Calculated properties

According to r²SCAN+rVV10, Ge2IrTe2Se2 (C2/m) has a layer exfoliation energy of 30.7 meV/Å^2, an exfoliation energy per atom of 95 meV per atom, a density of states D(EF) of the free-standing layer of 0.64 per eV per atom, a single-layer work function Φ of 5.70 eV and a monolayer thickness excluding van der Waals radii of 6.25 Å.
At the r²SCAN+rVV10 level, GaTaBr6 (C2/m) shows a layer exfoliation energy of 13.2 meV/Å^2, an exfoliation energy per atom of 74 meV per atom, a monolayer IP of 5.76 eV and a monolayer electron affinity χ of 4.83 eV.
According to r²SCAN+rVV10, barium perrhenate (BaRe2O8) (P-3m1) has a layer exfoliation energy of 24.9 meV/Å^2, an exfoliation energy per atom of 90 meV per atom and a monolayer IP of 8.96 eV.
According to r²SCAN+rVV10, C6H8BKN4 (Cmc21) has a layer exfoliation energy of 11.3 meV/Å^2, an exfoliation energy per atom of 14 meV per atom, a monolayer IP of 6.02 eV and a monolayer electron affinity χ of 0.95 eV.
At the r²SCAN+rVV10 level, Sr4Pd (I4/mmm) shows a layer exfoliation energy of 64.5 meV/Å^2, an exfoliation energy per atom of 475 meV per atom, a single-layer work function Φ of 2.55 eV, a monolayer thickness excluding van der Waals radii of 5.95 Å and a relaxation strain of the exfoliated layer of -2.7 %.
At the r²SCAN+rVV10 level, Pu3I7Cl (P3m1) shows a layer exfoliation energy of 10.6 meV/Å^2, an exfoliation energy per atom of 66 meV per atom, a single-layer work function Φ of 4.69 eV and a net moment μ_net of the free-standing layer of 16 μB per formula unit.
At the r²SCAN+rVV10 level, AuTeI (P21/c) shows a layer exfoliation energy of 16.5 meV/Å^2, an exfoliation energy per atom of 77 meV per atom and a monolayer IP of 6.12 eV.
According to r²SCAN+rVV10, CoCrSe4 (P2/m) has a layer exfoliation energy of 27.6 meV/Å^2, an exfoliation energy per atom of 96 meV per atom, an exfoliation energy without layer relaxation of 36.1 meV/Å^2, a density of states D(EF) of the free-standing layer of 0.53 per eV per atom and a single-layer work function Φ of 5.80 eV.
At the r²SCAN+rVV10 level, ErAgP2Se6 (P-31c) (remark: 4f levels left out) shows a layer exfoliation energy of 16.5 meV/Å^2, an exfoliation energy per atom of 62 meV per atom, a monolayer IP of 6.00 eV and a monolayer electron affinity χ of 3.96 eV.
At the r²SCAN+rVV10 level, barium tetrachloroaluminate (BaAl2Cl8) (P2/c) shows a layer exfoliation energy of 8.1 meV/Å^2, an exfoliation energy per atom of 33 meV per atom, a monolayer IP of 8.41 eV, a monolayer electron affinity χ of 2.04 eV and a monolayer thickness excluding van der Waals radii of 5.22 Å.
According to r²SCAN+rVV10, MnAsSe4 (C2/m) has a layer exfoliation energy of 20.7 meV/Å^2, an exfoliation energy per atom of 77 meV per atom, an exfoliation energy from a more stable stacking of 20.9 meV/Å^2, a density of states D(EF) of the free-standing layer of 0.25 per eV per atom and a single-layer work function Φ of 5.53 eV.